r2SCAN+rVV10 run on YGeTe3 in C2/m, No. 12 finished: exfoliation energy = 21.4 meV/Å², exfoliation energy without the dispersion term = 7.03 meV/Å²
r2SCAN+rVV10 run on orthorhombic PdSe2 in Pbca finished: exfoliation energy = 26.6 meV/Å²
r2SCAN+rVV10 run on MnSb2Se4 in C2/m, No. 12 finished: exfoliation energy = 24.3 meV/Å², exfoliation energy without the dispersion term = 8.81 meV/Å²
r2SCAN+U+rVV10 run on CdMoTeO6 in P-421m, No. 113 finished: exfoliation energy = 34.7 meV/Å², exfoliation energy without the dispersion term = 16.33 meV/Å²